Calculated properties

| compound | space group | method | remark | result |
|---|---|---|---|---|
| tetragonal SnGa2Ag9 | P4/mmm | r²SCAN | - | real part of the relative permittivity at 633 nm -20; dielectric loss factor ε″ at 633 nm wavelength 5.3 |
| monoclinic C12H16N2O4S | C2 | r²SCAN with spin–orbit coupling | - | electronic band gap at the r2SCAN+SOC level 4.07 eV |
| rhombohedral HfDy3Na3S8 | R-3m | r²SCAN | 4f levels left out | calculated electronic band gap 2.31 eV |
| orthorhombic CuC6N2H4SCl | Ima2 | r²SCAN+rVV10 | - | V/N 11.6 Å³ per atom |
| Na2PuO4 | Pbam | r²SCAN+U | - | site-resolved magnetic moment (Pu) 1.88 μB |
| tetragonal PaCoON | P4/mmm | r²SCAN | - | interband part of Im ε(ω) at a photon energy of 3 eV 8.3; interband part of Im ε(ω) at a photon energy of 5 eV 3.8 |
| orthorhombic PbMn3P3O12 | Imma | HSE06 | - | calculated electronic band gap 1.59 eV |
| MgRuAl | I4mm | r²SCAN | - | reflection dip wavelength λ_dip 580 nm; minimum reflectance of the dip 41 % |
| orthorhombic RaGe6N8 | Imm2 | HSE06 | - | calculated direct band gap 4.60 eV; calculated band gap with SOC 4.21 eV; calculated SOC-corrected minimum direct gap 4.60 eV |
| tetragonal BiAu3Ca4 | I4/mmm | r²SCAN | - | interband part of Im ε(ω) at a photon energy of 0.5 eV 22; interband part of Im ε(ω) at a photon energy of 0.75 eV 11; interband part of Im ε(ω) at a photon energy of 1 eV 17; interband part of Im ε(ω) at a photon energy of 1.25 eV 18; interband part of Im ε(ω) at a photon energy of 1.5 eV 30; interband part of Im ε(ω) at a photon energy of 2 eV 17 |
| C14H30O22S2Zn | P-1 | r²SCAN+rVV10 | - | heat of formation -0.84 eV per atom |
| monoclinic C26H39Cl2DyN2O4 | C2 | HSE06 | 4f levels left out | calculated electronic band gap 4.02 eV |